{"compound": "bare GaSb(110)", "system": "recoil ejection of Sb from the surface, kick along the outward normal to the Sb atom, which has 3 Sb-Ga bonds to the surface and is outermost, 1.58 nm² cell at 0 K", "method": "r2SCAN", "mean length of its Sb-Ga bonds to the surface before the kick [Å]": 2.65, "q(Sb) of the kicked atom (Bader partitioning, before recoil) [e]": -0.28, "mean Bader charge on the bonded Ga neighbors before the kick [e]": 0.32}
{"compound": "polar orthorhombic (Pca21) HfO2 with Be on 3.12% of the cation sites and compensating vacancies on 1.56% of the O sites", "system": "(111) film at 0% biaxial strain, one quasi-random Hf31BeO63 cell, uniform polarization reversal with the polar and spacer layers swapping roles", "method": "HSE06 on r2SCAN+rVV10 geometries", "remark": "not checked against measurements; may be too low, as this method's own top may lie elsewhere; another path to the same state is lower", "ferroelectric switching barrier [meV per formula unit]": 63.5}
{"compound": "antipolar orthorhombic Pbca Hf0.5Zr0.5O2 with a beryllium cation fraction of 3.12% and a compensating oxygen-vacancy concentration of 1.56% of O sites", "system": "in-plane cell vectors of the polar phase's (111) plane scaled by 0% biaxial strain, own orientation of lowest energy, one special quasi-random Zr16Hf15BeO63 cell", "method": "r2SCAN+rVV10", "average effective coordination number of O": 3.3, "d_mean(O), bond length [Å]": 2.111}
{"compound": "alpha-gallium(III) nitride", "system": "Rh at an interstitial site (Rh_i), charge +1, spin 1, about C3v symmetry, nucleus: Rh with 6 N at 2.22 to 2.43 Å and 6 Ga at 2.29 to 2.61 Å, part of the defect and with the most spin", "method": "r2SCAN on HSE06 geometries", "remark": "transition-metal guests' couplings missed their lab check; the orbital term is left out, and may be large", "¹⁰³Rh isotropic hyperfine parameter a [MHz]": 65.5, "anisotropic ¹⁰³Rh hyperfine constant b (A∥ = a + 2b) [MHz]": 2.12}
{"compound": "amorphous Ga-Zn oxide (Ga:Zn = 2:1)", "system": "O atom (of a hydroxyl; neighbours Ga at 1.91 Å (which has 5 O), Zn at 1.93 Å (4 O); H at 0.984 Å; 0.98 Å from the defect) at interstitial H (charge +1; as a hydroxyl; nearest metals Ga at 2.4 Å, Ga at 2.5 Å, Zn at 2.5 Å, Ga at 2.6 Å and Ga at 3.4 Å)", "method": "r2SCAN ΔSCF", "remark": "a learned potential made the glass; includes a lasting rearrangement of the glass; without the cell's charged background, about 0.2 eV higher per unit of positive charge", "XPS chemical shift ΔEb of the O 1s level relative to its mean in the defect-free film [eV]": 0.48}
{"compound": "C on O's site near the interface of amorphous HfO2 on amorphous InGa3Zn2O8", "system": "1.9 Å into the amorphous InGa3Zn2O8 from interface 1", "method": "HISS", "remark": "one site in one model; one charge is only metastable; includes a wider rearrangement of the stack; the same calculation in HSE06 missed its lab check", "+4/+3 CTL referenced to the VBM of amorphous InGa3Zn2O8 [eV]": 4.94, "+2/+1 CTL referenced to the VBM of amorphous InGa3Zn2O8 [eV]": 6.24, "0/-1 CTL referenced to the VBM of amorphous InGa3Zn2O8 [eV]": 4.91}
{"compound": "cubic niobium(IV) carbide (NbC)", "space_group": "Fm-3m, #225", "system": "Sn diffusing by the vacancy mechanism, C-site substitutional–vacancy pair, vacancy also on the C site", "method": "r2SCAN", "remark": "not checked against measurements; activation energies built on it missed their lab check", "migration barrier in all three dimensions [eV]": 2.80, "highest transition-state energy among the impurity hops, referenced to the ground-state impurity–vacancy complex [eV]": 2.39}
{"compound": "zinc-blende ZnS", "system": "P-for-S substitution (PS), overall spin moment 1 μB when the defect charge is +2, 0 μB when it is +1", "method": "r2SCAN", "remark": "one charge is never the lowest (negative U); the spin is unsure; one charge would lose its carrier to a band; such energies were too low in their lab check", "photon energy of vertical emission on electron capture at charge +2, if radiative [eV]": 2.52, "vertical valence-band-to-defect transition energy, initial charge +2 [eV]": 0.19}
{"compound": "the first intermediate in the aqueous cleavage of the Si-O bond of Si((CH2)3NH2)(OH)2-OSiH3 (a cluster model of a low-k film or a silane's monolayer) by acid hydrolysis with H3O⁺", "system": "3 further explicit waters, etchant at 1 mol/L, associative path; at this point: adduct", "method": "B3LYP-D4/C-PCM", "length of the Si–O bond to the leaving group [Å]": 1.736}
{"compound": "hafnon (hafnium orthosilicate)", "system": "Ni-for-Hf substitution (NiHf), overall spin moment 3 μB when the defect charge is -1, 2 μB when it is -2", "method": "r2SCAN", "remark": "such values missed their lab check", "PL FWHM (0 K, electron capture, initial charge -1) [eV]": 0.54}
{"compound": "orthorhombic GeAsSe", "space_group": "Pnna, #52", "system": "B at an interstitial site (B_i)", "method": "DD-RSH-CAM", "remark": "a lower state may be missing; the guest may have taken a host atom's site; a charge may not be stable; this method missed its lab check", "(3+/+) level relative to the valence band maximum [eV]": 0.19, "(+/0) level relative to the valence band maximum [eV]": 1.38, "(+/0) level's depth below the conduction band minimum [eV]": 1.08}
{"compound": "hydroxylated m-HfO2(-111) (2.3 terminal + 2.3 bridging OH nm⁻²)", "system": "recoil ejection of Hf from the surface, primary knock-on atom Hf, 2.28 Å deeper than the outermost atom, 6 Hf–O bonds to the slab, directed along the normal toward vacuum, 1.31 nm² cell, 0 K", "method": "r2SCAN", "mean length of its Hf-O bonds to the surface before the kick [Å]": 2.11, "q(Hf) of the kicked atom (Bader partitioning, before recoil) [e]": 2.63, "mean Bader charge on the bonded O neighbors before the kick [e]": -1.32}
{"compound": "zinc-blende ZnSe", "space_group": "F-43m, #216", "system": "Se-on-Zn antisite (SeZn), overall spin moment 0 μB when the defect charge is 0, 1 μB when it is -1", "method": "DD-r2SCAN", "(0/-) level relative to the valence band maximum [eV]": 1.97, "(0/-) level's depth below the conduction band minimum [eV]": 0.84}
{"compound": "substitutionally Sb-doped Zn2SnO4 (P4122) (6.25% of Zn sites, 1.5×10²¹ cm⁻³)", "system": "periodically repeated neutral dopants, site with 4 O neighbors and point symmetry 2, r2SCAN lattice constants of the pristine host, no SOC", "method": "TASK on r2SCAN geometries", "remark": "not checked against measurements", "electron–dopant scattering potential (rms matrix element × cell volume) for states 0.81 Å⁻¹ apart and 1.69 eV from the band edge [eV Å³]": 150}
{"compound": "near-interfacial V_O in an amorphous La2O3/HfO2 bilayer, both layers amorphous", "system": "at a depth of 2.3 Å in amorphous La2O3 from interface 1, 4-fold coordinated by La", "method": "r2SCAN", "remark": "one site in one model; a lower electronic state wasn't relaxed; includes a wider rearrangement of the stack; the same calculation in HSE06 missed its lab check", "effective correlation energy U_eff at charge state 0 [eV]": 0.31}
{"compound": "H:Si0.5Ge0.5(100)-2×1 with both atoms of every dimer singly H-terminated", "system": "band of the C-C stretch of CH3 bonded to C (mixed with the rock of CH3 bonded to C; the higher in wavenumber of 2 such; 3 modes per cell) at the reacting site after the step Si-H* + Hf(NEtMe)4 → Si-Hf(NEtMe)3* + HNEtMe, A_cell = 1.2 nm²", "method": "r2SCAN+rVV10", "remark": "one random arrangement of the alloy; the product may have lower forms", "bond length averaged over the stretching bonds [Å]": 1.524, "longitudinal interatomic force constant (Cartesian IFC) of the bond [eV/Å²]": 17.5, "participation of the named motion in the band [%]": 33}
{"compound": "Ge", "space_group": "Fd-3m", "system": "interstitial Cl at the perfect screw dislocation, Burgers vector 1/2⟨110⟩, line along ⟨110⟩, core structure: glide set, reconstructed with a double period, one defect per 16.1 Å of line", "method": "HSE06 on r2SCAN geometries", "remark": "the same calculation in r2SCAN missed its lab check in Si; the clean core has a lower form, which was corrected for; an electronic state is unsure", "dislocation binding energy for a Fermi level 0.17 eV above the valence band maximum, positive if attractive [eV]": 2.49, "dislocation binding energy for a Fermi level 0.42 eV above the valence band maximum, positive if attractive [eV]": 2.49}
{"compound": "cubic trimolybdenum silicide (Mo3Si)", "space_group": "Pm-3n, #223", "system": "Y impurity, chemical-potential range limited by precipitation of the pure elements or by vacancies forming spontaneously, without other compounds as competing phases", "method": "PBEsol on r2SCAN geometries", "remark": "the same calculation in r2SCAN missed its lab check", "equilibrium activation energy for diffusion by the Mo vacancy mechanism, relative to its most stable site (Mo-rich limit) [eV]": 5.06, "equilibrium activation energy for diffusion by the Mo vacancy mechanism, relative to its most stable site (Si-rich limit) [eV]": 4.57}
{"compound": "gaseous Ru(C16H20) (C16H20 has SMILES CC(C)(c1ccc[cH-]1)C(C)(C)c1ccc[cH-]1)", "system": "corresponding to the crystal of space group P21/c with a primitive cell of 12 formula units", "method": "rev-vdW-DF2", "molecular dipole moment [D]": 1.34, "average length of the Ru–C bonds [Å]": 2.173}
{"compound": "SiO2 with an underlying Si3N4 layer", "system": "Si atom (bonded to 3 N at 1.70 to 1.71 Å and 1 Sb at 2.62 Å; bonded to the added Sb; 4.7 Å into the amorphous Si3N4 from the other interface) at a Si dangling bond (backed by three N) with Sb in place of the Si (charge -2; 6.5 Å into the amorphous Si3N4 from the interface) in a stack", "method": "HSE06 ΔSCF", "remark": "atoms' shifts narrowly missed their lab check; one small model of the interface; the defect has rebonded away from its first site; the frozen core made Si's shifts 12% too large in test molecules", "Si 2p binding energy shift with respect to the same atom without the defect [eV]": -2.44}
{"compound": "adsorbate-free α-Al2O3(1-102)", "system": "ordered monolayer of the carboxylic acid C13H26O2 (R-COOH → RCOO* + H*, R = dodecyl, H* on a surface anion)", "method": "optB88-vdW on rev-vdW-DF2 geometries", "remark": "not checked against measurements; a small difference, which magnifies errors", "ΔE per added molecule (2.74 → 4.11 molecules/nm², ΔE < 0 favorable) [eV]": -4.8}
{"compound": "wurtzite AlN", "space_group": "P63mc", "system": "S on N's site next to S on N's site, charge -1, spin 1/2, about Cs symmetry, nucleus: S with 4 Al at 2.21 to 2.25 Å, part of the defect, 2.25 Å from the atom with the most spin", "method": "r2SCAN on HSE06 geometries", "remark": "the isotropic part lacks core polarization", "isotropic hyperfine parameter a for ³³S [MHz]": 0.19, "uniaxial hyperfine constant (A∥ − a)/2 of sulfur-33 [MHz]": 0.02}
{"compound": "Te on Si's site near the interface of pseudomorphic Si0.75Ge0.25 on Si(001)", "system": "depth 2.1 Å in Si0.75Ge0.25 from interface 1, 4 Si nearest neighbours", "method": "HISS", "remark": "one site in one model; includes a wider rearrangement of the stack; the same calculation in HSE06 missed its lab check", "+2/+1 trap level above the Si0.75Ge0.25 valence band edge [eV]": 0.75, "+1/0 trap level above the Si0.75Ge0.25 valence band edge [eV]": 1.00}
{"compound": "(111) face of bare platinum", "system": "ordered monolayer of the phosphonic acid C6H6F9O3P (R-PO(OH)2 → RPO3H* + ½ H2, R = 1H,1H,2H,2H-perfluorohexyl), coverage 2.5 molecules nm⁻², 1 per surface cell", "method": "rev-vdW-DF2", "remark": "this kind of calculation missed its lab check", "ML thickness (top atom of uncoated substrate to top atom of film, leaving out H) [Å]": 8.1}
{"compound": "Pt(CH3)3Cp adsorbed on Si-terminated PtSi(011) (axes b < a < c) precovered with 2.5 H per nm²", "system": "lateral cell area: 1.58 nm²", "method": "rev-vdW-DF2", "remark": "this method missed its lab check on clean surfaces", "formation energy (against Pt(CH3)3Cp(g)) [eV]": -0.81, "adsorption energy difference from the bare surface (positive if weaker) [eV]": 0.02}
{"compound": "bare monoclinic ZrO2(-111)", "system": "surface Zr atom (bonded to 6 O, and to Cl of the adsorbate; 1.4 Å below the adsorbate-free surface's top heavy atom) beside intact adsorbed SiH2Cl2, coverage 0.75 per nm²", "method": "r2SCAN ΔSCF on r2SCAN+rVV10 geometries", "remark": "its lab check passed, but had no case like this; its calibration, in a metal, may not carry over; at best metastable, as a reacted form is lower; less sure for a transition metal in a compound", "Zr 3d5/2 binding energy (referenced to the vacuum level of the adsorbate-free surface, calibrated to one measured line) [eV]": 186.83}
{"compound": "orthorhombic iridium monosilicide (IrSi)", "space_group": "Pnma, #62", "system": "Ru-for-Ir substitution (RuIr), chemical-potential range limited by precipitation of the pure elements or by vacancies forming spontaneously, without other compounds as competing phases", "method": "r2SCAN", "remark": "not checked against measurements", "solution energy of Ru under Ir-rich conditions, relative to bulk Ru [eV]": 0.39, "solution energy of Ru under Si-rich conditions, relative to bulk Ru [eV]": -1.08}
{"compound": "a-In-Zn-O (cation ratio In:Zn = 1:5)", "system": "Zn atom (with a share of the trapped electrons; neighbours O at 1.99, 2.02 and 2.05 Å; nearest metal In at 2.74 Å; 3.77 Å from the defect) at interstitial H (charge -1; as a hydroxyl; nearest metals Zn at 2.4 Å, Zn at 2.5 Å, Zn at 2.7 Å, Zn at 2.8 Å and In at 2.8 Å)", "method": "r2SCAN", "remark": "a learned potential made the glass; it may ionize in a larger cell; metals trap two of the electrons, and in HSE06 such forms are almost never as stable as charge +1; includes a lasting rearrangement of the glass", "number of s electrons gained within the atom's sphere on introducing the defect": 0.05}
{"compound": "cubic trinickel aluminide (Ni3Al)", "space_group": "Pm-3m, #221", "system": "bound He–vacancy pair, with the vacancy on the Ni site,, 4 Al and 8 Ni around the helium atom", "method": "r2SCAN", "remark": "not checked against measurements; run without spin, though r2SCAN would give the crystal moments", "binding energy of interstitial helium to the vacancy excluding ZPE (positive for attraction) [eV]": 2.27, "ZPE-corrected binding energy of interstitial helium to the vacancy (positive for attraction) [eV]": 2.24}
{"compound": "a Ge dangling bond (backed by three O) with added O near the interface of GeO2 on Ge(001)", "system": "3.6 Å into the amorphous GeO2 from interface 2", "method": "HISS", "remark": "one site in one model; a nearby site is lower; a lower state of another sort isn't counted; the site was built around H, so may be tight; a lower structure may be missing; the passivant also bonds to other atoms; its rebonding leaves an atom further out short of a bond; not checked against measurements", "ΔE_pass (molecular O2 reference, EF at Ge midgap, negative if exothermic) [eV]": -2.55, "H2O-based passivation reaction energy with H2 by-product (negative if exothermic), Fermi energy at mid-gap of germanium [eV]": 0.21}
{"compound": "the product complex of the gas-phase ligand exchange ZrF4 + GeH4 → ZrHF3 + GeH3F", "system": "singlet", "method": "PBE0-D3(BJ)//ωB97X-D3(BJ)", "remark": "not checked against measurements", "enthalpy relative to the separated reactants at 298 K [kJ mol⁻¹]": 114.7}
{"compound": "ordered Hf0.5Zr0.5O2", "space_group": "Pc, #7", "system": "Ta-for-Hf substitution (TaHf), polar orthorhombic phase, Hf and Zr in alternate (001) planes, charge -2, spin 1/2, about C1 symmetry, nucleus: O with 1 Ta at 2.06 Å, 1 Hf at 2.13 Å and 1 Zr at 2.15 Å, 2.06 Å from the atom with the most spin", "method": "r2SCAN on HSE06 geometries", "remark": "this charge is never the stable one", "¹⁷O quadrupolar coupling constant CQ [MHz]": 2.15, "Voronoi atomic spin population ρ [electrons]": 0.039}